Calculated properties

We ran LAK on r2SCAN geometries on an In atom (neighbours O at 2.10, 2.13, 2.17, 2.20 and 2.28 Å; nearest metal Zn at 3.08 Å; 5.01 Å from the defect) at an O vacancy (charge +1; the missing O was bonded to 2 In and 1 Ga; nearest metals In at 1.7 Å, Ga at 1.9 Å, In at 2.3 Å, Ga at 3.7 Å and Ga at 3.7 Å) in non-crystalline InGaZnO₄ (remark: a learned potential made the glass; this form is never the stable one in HSE06) and found that its s-orbital spin population in the atom's PAW sphere is 0.002 electrons, its p-electron spin moment of the atom within its PAW sphere is 0.001 electrons and its d spin density integrated over the atom's PAW sphere is 0.001 electrons.